Calculated properties

Compound & System & Functional & Distance from the Bi atom to its nearest neighbour, As (charge +2) [Å] & Displacement of the Bi atom from the lattice site (charge +2) [Å] & Distance from the Bi atom to its nearest neighbour, As (charge +1) [Å] & Displacement of the Bi atom from the lattice site (charge +1) [Å] & Distance from the Bi atom to its nearest neighbour, As (charge 0) [Å] & Displacement of the Bi atom from the lattice site (charge 0) [Å] \\
\hline
zinc blende gallium arsenide & bismuth dopant on a gallium site (Bi$_\text{Ga}$) & DFT-HSE06 & 2.67 & 0.08 & 2.70 & 0.03 & 2.71 & 0.41 \\